Calculated properties

Calculations on W substituting for Ag in orthorhombic AgCNS (space group Pnnm) (1 in 8) with AM05 (remark: doubtful) yield a net spin magnetization integrated over the cell of 0.998 μ_B and a largest local spin magnetic moment μ_spin of 0.464 μ_B. With HISS, we obtain for Sn-site Ni (NiSn) in stannite-type Cu₂HgSnTe₄ (1 in 4) (remark: doubtful: a hybrid seldom loses a moment, so this one has probably kept a false state from its start) a net spin magnetization integrated over the cell of 0.000 μ_B and a largest local spin magnetic moment μ_spin of 1.128 μ_B. With r²SCAN, we obtain for Al-site Cd (CdAl) in L21 Co₂FeAl (1 in 8) (remark: doubtful) a net spin magnetization integrated over the cell of 41.11 μ_B. Calculations on a neutral missing Li atom (VLi) in RbLiCrO₄ (space group P31c, trigonal) (42-atom cell) with GGA-PBEsol yield a net spin magnetization integrated over the cell of 1 μ_B and a largest local spin magnetic moment μ_spin of 0.062 μ_B. With LDA, we obtain for neutral Mo on the Te site (MoTe) (site 1 of 3) in Mo₄SSe₄Te₃ (space group Cm, monoclinic) (24-atom cell) (remark: doubtful: the moment doesn't fit the electron count, so bands are partly filled on this k-mesh) a net spin magnetization integrated over the cell of 1.768 μ_B and a largest local spin magnetic moment μ_spin of 0.979 μ_B. With B3PW91, we obtain for Se-site P (PSe) in KCuSe (space group P6₃/mmc, hexagonal) (1 in 8) (remark: doubtful: a missing or small moment may come from starting with too little spin, or none) a net spin magnetization integrated over the cell of 0.000 μ_B and a largest local spin magnetic moment μ_spin of 0.000 μ_B. With GGA-PBEsol, we obtain for Ga-site Cd (CdGa) in Ga₂Ti₂O₇ (space group P2₁/c, monoclinic) (1 in 8) (remark: doubtful: the moment doesn't fit the electron count, so bands are partly filled on this k-mesh) a net spin magnetization integrated over the cell of 0.779 μ_B and a largest local spin magnetic moment μ_spin of 0.206 μ_B. Calculations on I-site Te (TeI) (next to 1 Ca and 2 Cd) in CaCdI₄ (space group C2/m, monoclinic) (1 in 24) with r²SCAN+D3(BJ) yield a net spin magnetization integrated over the cell of 1 μ_B and a largest local spin magnetic moment μ_spin of 0.506 μ_B. With r²SCAN+rVV10, we obtain for Ag-site Zn (ZnAg) in silver tetracyanoborate (space group P4̄3m, cubic) (14.3% Zn) a net spin magnetization integrated over the cell of 1 μ_B and a largest local spin magnetic moment μ_spin of 0.040 μ_B. Calculations on a neutral Na-on-Pd antisite in a sheet of Na2PdCl6 (36-atom cell) with r²SCAN yield a net spin magnetization integrated over the cell of 3 μ_B and a largest local spin magnetic moment μ_spin of 0.383 μ_B. Calculations on Si-site W (WSi) in akimotoite (magnesium metasilicate) (space group R3̄, rhombohedral) (1 in 8) with optB86b-vdW yield a net spin magnetization integrated over the cell of 1.999 μ_B and a largest local spin magnetic moment μ_spin of 1.611 μ_B. Calculations on Nb substituting for Hf in NaLaHf2O6 (space group Imm2) (1 in 8) with GGA-PBEsol (remark: doubtful: the moment doesn't fit the electron count, so bands are partly filled on this k-mesh) yield a net spin magnetization integrated over the cell of 0.778 μ_B and a largest local spin magnetic moment μ_spin of 0.301 μ_B.